{"formula": "FePb2", "sg": "P42/mnm", "xc": "AM05+SOC", "remark": "not the ground state", "electronic density of states near the Fermi level (within about 0.2 eV) [states/eV per atom]": 1.248, "largest local magnetic moment (spin contribution) [μ_B]": 1.919, "maximum magnitude of the site-projected orbital moment [μ_B]": 0.200}
{"formula": "Cd2SeS", "sg": "#156", "case": "1 + 1 superlattice", "xc": "WC", "calculated band gap [eV]": 0.59}
{"formula": "hafnium digermanide (HfGe2)", "sg": "#70", "xc": "SOGGA", "electronic density of states near the Fermi level (within about 0.2 eV) [states/eV per atom]": 0.331}
{"formula": "ScRuNiAl", "sg": "F-43m", "xc": "DFT-LDA", "volume per atom [A^3/atom]": 13.6}
{"formula": "indium(III) telluride (In2Te3)", "sg": "#11", "xc": "r²SCAN", "ΔE_f [eV/atom]": -0.42, "expt.": "In2Te3 (β, F-43m): formation enthalpy -199 kJ/mol, or -0.412 eV/atom"}
{"formula": "AsSeBr", "sg": "#11", "xc": "r2SCAN+D3(BJ)", "harmonic mean of the directional hole effective masses [m0]": 1.142}
{"formula": "SrPdGa3", "sg": "#107", "xc": "r2SCAN+rVV10", "volume per atom [A^3/atom]": 20.1}
{"formula": "HfPdAgAl", "sg": "#216", "xc": "r²SCAN", "ΔE_f [eV/atom]": -0.48}
{"formula": "ScInSb2S6", "sg": "#160", "case": "+3% biaxial strain in the (0001) plane", "xc": "PBE0", "calculated band gap [eV]": 1.63}
{"formula": "TiPtCu", "sg": "#129", "xc": "MACE-MPA-0 (machine-learned potential)", "remark": "without LO-TO splitting", "highest Γ-point phonon frequency [cm-1]": 256}
{"formula": "CoPdNi4", "sg": "P3m1", "case": "+2.4% uniaxial strain along [11-20]", "xc": "EAM (force field)", "volume per atom [A^3/atom]": 11.9}
{"formula": "Zn2Cd5Te7", "sg": "Imm2", "xc": "OFR2", "remark": "doubtful: it includes the strain energy of another functional's geometry", "ΔE_f [eV/atom]": -0.48}